Computed values

Q: What does DFT (r2SCAN) give for polar o-ZrO2 with 6.25% of the cations replaced by Sc and 1.56% of the O sites left vacant as compensation (fully relaxed at zero stress, one Zr30Sc2O63 special quasirandom structure, uniform switching path that exchanges the polar and spacer layers) (remark: the same calculation in r2SCAN+rVV10 missed its lab check; real films switch at far lower fields)?
A: The E_c,int from the path's maximum slope, forward direction is 8.5 MV/cm and the intrinsic coercive field from max. dE/dP along the path, backward switching is 6.9 MV/cm.

Task: estimate the DFT (PBEsol) result for HfO2 (polar orthorhombic, No. 29) doped with La and Ta on 3.12% and 3.12% of the cation sites respectively (σ = 0, Hf30LaTaO64 SQS (one configuration), homogeneous P reversal through P4_2/nmc) (remark: the same calculation in r2SCAN+rVV10 missed its lab check; real films switch at far lower fields).
Answer: E_c,int from the path's maximum slope, forward direction 17.2 MV/cm and intrinsic coercive field from max. dE/dP along the path, backward switching 16.8 MV/cm

Task: estimate the DFT (r2SCAN) result for polar o-Hf0.5Zr0.5O2 with 6.25% of the cations replaced by Ce ((111) film with ε_xx = ε_yy = -2% in the film plane, one Hf15Zr15Ce2O64 SQS supercell, all polar units switched together via the tetragonal phase) (remark: the same calculation in r2SCAN+rVV10 missed its lab check; real films switch at far lower fields).
Answer: E_c,int from the path's maximum slope, forward direction 8.3 MV/cm and intrinsic coercive field from max. dE/dP along the path, backward switching 9.5 MV/cm

Task: estimate the DFT (r2SCAN) result for o-Hf0.5Zr0.5O2 (Pca2₁, polar) ((111) film, -2% biaxial strain, Hf16Zr16O64 SQS cell, homogeneous polarization switching with polar and spacer layers interchanged) (remark: the same calculation in r2SCAN+rVV10 missed its lab check; real films switch at far lower fields).
Answer: E_c,int from the path's maximum slope, forward direction 10.4 MV/cm and intrinsic coercive field from max. dE/dP along the path, backward switching 10.4 MV/cm

Task: estimate the r²SCAN+rVV10 result for polar o-phase (Pca21) ZrO2 containing uncompensated O vacancies at a site concentration of 1.56% (zero stress, Zr32O63 supercell, homogeneous switching with the polar and spacer layers exchanging roles) (remark: this method missed its lab check; real films switch at far lower fields).
Answer: E_c,int from the path's maximum slope, forward direction 10.7 MV/cm and intrinsic coercive field from max. dE/dP along the path, backward switching 8.7 MV/cm

Q: What does r²SCAN+rVV10 give for polar orthorhombic (Pca21) ZrO2 with Ta on 12.5% of the cation sites and compensating vacancies on 3.12% of the cation sites (stress-free, one quasi-random Zr27Ta4O64 cell, uniform polarization reversal through the tetragonal structure) (remark: this method missed its lab check; real films switch at far lower fields)?
A: The E_c,int from the path's maximum slope, forward direction is 7.8 MV/cm and the intrinsic coercive field from max. dE/dP along the path, backward switching is 10.6 MV/cm.

Task: estimate the DFT (r2SCAN) result for wurtzite Ga0.75Sc0.25N with La on 8.33% of the cation sites (stress-free, one quasi-random Ga32Sc12La4N48 cell, uniform polarization reversal through the layered hexagonal structure) (remark: the same calculation in r2SCAN+rVV10 missed its lab check; real films switch at far lower fields).
Answer: E_c,int from the path's maximum slope, forward direction 24.6 MV/cm and intrinsic coercive field from max. dE/dP along the path, backward switching 24.9 MV/cm

Task: estimate the DFT (r2SCAN) result for Al0.67Sc0.33N (wurtzite), Ga content 16.7% of cation sites (biaxially strained (-2%) (0001) film, single Al24Sc16Ga8N48 SQS, coherent polarization reversal through the layered hexagonal phase) (remark: the same calculation in r2SCAN+rVV10 missed its lab check; real films switch at far lower fields).
Answer: E_c,int from the path's maximum slope, forward direction 32.5 MV/cm and intrinsic coercive field from max. dE/dP along the path, backward switching 32.7 MV/cm